DFT results

formula & symmetry & system & method & remark & ΔE$_B$(N 1s) relative to N_S (q = -1) [eV] \\
\hline
2H-MoS$_2$ & P6$_3$/mmc, No. 194 & N$_{\mathrm{S}}$-Cl$_{\mathrm{S}}$ complex, 2H polytype, at the measured lattice, charge 0, atom: N with 3 Mo at 1.99 to 2.00 Å, part of the defect & PBEsol ΔSCF on r2SCAN geometries & such values missed their lab check & 0.60 \\